Computed values

Ca₂MgPd₅Ga₂ [#127] / r2SCAN meta-GGA / quadrupole coupling size (Mg) 1.82 MHz / highest NQR line (Mg) 0.547 MHz / field gradient Vzz (Ga) -3.60 ×10²¹ V/m² / field gradient's asymmetry (Ga) 0.18 / quadrupole coupling size (Ga) 14.9 MHz / highest NQR line (Ga) 7.49 MHz
NiMnTe₃ [#148] / r2SCAN meta-GGA / quadrupole coupling size (Mn) 6.07 MHz / highest NQR line (Mn) 1.82 MHz / field gradient Vzz (Te) -22.9 ×10²¹ V/m² / field gradient's asymmetry (Te) 0.30